Simulation summary

At the r²SCAN level, InBiSb [P63/mmc] shows a formation energy per atom of 0.12 eV atom⁻¹.
At the r²SCAN level, a neutral La vacancy in LiLa2RuO6 [P21/c] (40-atom cell, from the pure elements) (remark: not the ground state) shows an energy of formation of 11.68 eV.
According to HSE, a neutral Sn_Pb center (site 1 of 2) in lead cadmium tin sulfide Pb2CdSnS4 [Pmm2] (cell size N_atoms = 32) has a calculated highest occupied to lowest unoccupied eigenvalue gap of 0.046 eV.
According to r²SCAN, the (110) surface of Rh2CoSe6 [C2/m] (10.7 Å film) has a work function of 5.42 eV.
At the PET-OMat-S (machine-learned potential) level, LaNi2SbN [Cmcm] shows a formation energy per atom of -0.67 eV atom⁻¹.
At the GGA-PBEsol level, Cs4SrCaMg2Bi4 [I-42m] shows a hole conductivity effective mass (directional harmonic mean) of 0.740 m_0 and a mixing energy relative to Cs2SrMgBi2 and Cs2CaMgBi2 in the P-4m2 structure of 0.594 meV per atom.
At the PBEsol+D3 level, CsCd2BO3Cl2 [R32] shows a hole conductivity effective mass (directional harmonic mean) of 2.086 m_0, a Hill shear modulus of 7.16 GPa, a Hill-averaged Young's modulus of 19.60 GPa, a C11 of 66.32 GPa, a C12 of 33.66 GPa and a C13 of 19.22 GPa.
At the r²SCAN level, CaAu6Ga2 [P-31m] shows a DOS within ~0.4 eV of EF of 0.320 states/eV per atom.
According to GGA-PBEsol, the hafnium zirconium nitride HfZr4N [P-1] (remark: doubtful: it relaxed to a cell whose proportions differ from the given one's by over 8%) has a lowest optical-branch frequency at the BZ center (negative for an imaginary mode) of 73.59 cm⁻¹.
According to r²SCAN+D3(BJ), As3Te4 [C2/m] has a DOS within ~0.4 eV of EF of 0.270 states/eV per atom.
At the HSE level, W substituting for Mo in Tl2MoO4 [C2] (1 in 4) shows a substitution energy of -0.58 eV.
At the GGA-PBEsol level, intermetallic ScZrInGa [P4mm] (remark: doubtful) shows a mean Fermi velocity ⟨vF⟩ of 2.535 10⁵ m/s.
At the LDA level, Pb substituting for Sn in Nb6IrSn [Pm-3] (1 in 4) (remark: doubtful: it includes the strain energy of another functional's geometry) shows a substitution energy of 1.24 eV.
According to GGA-PBEsol, Bi substituting for Sn in SnWO5 [C2] (1 in 4) (remark: doubtful) has a substitution energy of 2.53 eV.
At the HSE level, Au substituting for Ti (7-fold site) in Ti3B4 [C2/m] (1 in 15) shows a DOS within ~0.4 eV of EF of 0.249 states/eV per atom.
According to vdW-DF2, a (101) film of intermetallic CoIn2 (with a thickness of about 8 Å) has a work function of 4.25 eV.
According to LDA, a Ti_Zr center (site 2 of 2) in calcium zirconium nitride CaZr3N4 [P6_3/mmc] (sublattice concentration 1/18) has a DOS within ~0.4 eV of EF of 0.256 states/eV per atom.
According to LDA, a (11-20) slab of titanium gallium nitride Ti2GaN [R3m] (4.4 Å thick) has a DOS within ~0.2 eV of EF of 0.591 states/eV per atom.
According to GGA-PBEsol, the (100) Rb2NbO3F surface [I4mm] (10.0 Å thick) has a valence band maximum below the vacuum level of 3.78 eV.
At the r²SCAN level, a Fe_Mn center in manganese gallium germanide MnGaGe [P4/nmm] (sublattice concentration 1/8) shows a substitution energy of 0.24 eV.
At the r²SCAN level, a Ge_Ru center in intermetallic Ru2Al3 [I4/mmm] (sublattice concentration 1/10) shows a DOS within ~0.4 eV of EF of 0.292 states/eV per atom.
According to OFR2, Li substituting for Mg in MgW2O6 [Pmn21] (1 in 4) has a DOS within ~0.4 eV of EF of 0.300 states/eV per atom.
At the HSE06+D3 level, a sheet of V2O5 [C2/m] (1 layer) shows a cleavage energy of 0.33 J m⁻².
According to HSEsol, MgZn3SSe3 [P3m1] has a calculated Eg^dir of 2.546 eV.
According to LDA, a S_N center in Ga4NP2As [Pm] (sublattice concentration 1/4) (remark: doubtful: it includes the strain energy of another functional's geometry) has a substitution energy of -0.68 eV.
At the r²SCAN+rVV10 level, Sr substituting for La in La2SnI2 [R-3m] (1 in 14) shows a substitution energy of 0.59 eV.
According to WC, a (010) film of indium bismuthide (thickness: approx. 8 Å, indexing: ordered cell, substitution: Tl for outermost In) has a work function of 4.20 eV.
At the TM level, an In_Fe center in a sheet of iron gallium sulfide Fe2Ga2S5 (sublattice concentration 1/8) (remark: not the ground state) shows a spin polarization near EF of -50.47 %, a total magnetization of the cell of 25.99 Bohr magnetons and a maximum spin magnetic moment on a single atom of 3.378 Bohr magnetons.
According to GGA-PBEsol, a (101) slab of iron aluminum silicide Fe5AlSi4 [P4/mmm] (5.4 Å thick) has a mean nearest-neighbour distance of 2.330 Å, a film thickness measured between the outermost atomic centers of 4.907 Å and a minimum atomic pair distance r_min of 2.270 Å.
At the DSH level, a neutral V_H center (site 1 of 4) in ZnN2H4Te [P2_1] (cell size N_atoms = 32) shows a calculated widest gap in the density of states around EF of 3.215 eV, a calculated highest occupied to lowest unoccupied eigenvalue gap of 3.215 eV and a total magnetization of the cell of 1 Bohr magnetons.
At the AM05 level, BaAg2VS4 [I222] shows a DOS within ~0.4 eV of EF of 0.333 states/eV per atom, a spin polarization near EF of 87.66 % and a maximum spin magnetic moment on a single atom of 0.976 Bohr magnetons.
At the r²SCAN level, a neutral La interstitial in Mg2La2Sb2N [I4/mmm] (35-atom cell) shows a max. displacement of host atoms of 3.560 Å.